Calculated properties

clean tungsten (110) surface, reaction [C4H9S]* + Mo(cht)(CO)3 → [C4H9S]Mo(cht)(CO)2* + CO (Mo(cht)(CO)3 = tricarbonyl(cycloheptatriene)molybdenum) at a full inhibitor layer of butanethiol (bound by BuSH → C4H9S* + ½ H2; 6.1 per nm²), 1.48 nm² supercell, gas pressure 10 Pa by transition-state theory on rev-vdW-DF2//r2SCAN+rVV10 (remark: not checked against measurements; from a constrained structure, not a true saddle; its electronic state is in doubt; the final products' energy is unknown; with estimated vibrations) → log10 of the net rate per site in s⁻¹, ignoring competing reactions (150 °C) -96.4, log10 of the net rate per site in s⁻¹, ignoring competing reactions (250 °C) -78.9, log10 of the net rate per site in s⁻¹, ignoring competing reactions (350 °C) -66.9
a-HfO2 with 6.7 OH groups per nm² after chemisorption of Ru(DMBD)(CO)3 as Ru(DMBD)(CO)2* with loss of CO, reaction Ru(dmbd)(CO)2* + H2 → Ru(dmbd)(CO)(H2)* + CO, 1.19 nm² supercell, gas pressure 10 Pa by transition-state theory on ωB97M-V//r2SCAN+rVV10 (remark: not checked against measurements; one patch of a glass that a learned potential made; the ligand could probably leave far faster unaided; the precursor's own reaction is doubtful; with estimated vibrations) → log10 of the net rate per site in s⁻¹, ignoring competing reactions (150 °C) -14.0, log10 of the net rate per site in s⁻¹, ignoring competing reactions (250 °C) -10.5, log10 of the net rate per site in s⁻¹, ignoring competing reactions (350 °C) -8.1, log10 of the net rate per site in s⁻¹, ignoring competing reactions (450 °C) -6.3